DFT results

Compound	Space group	expt.	Method	Density ρ [g/cm³]	ΔE vs. competing phases [meV atom⁻¹]	E_coh [eV atom⁻¹]
M-NbYO4	-	density = 5.57 g/cm³ (β-fergusonite, calculated from cell)	r2SCAN+rVV10	5.58	-118	7.27
SeO2	#19	SeO2 (selenolite, tetragonal, P42/mbc): density = 4.161 g/cm³ (299 K, X-ray diffraction)	r2SCAN+rVV10	4.29	20	3.53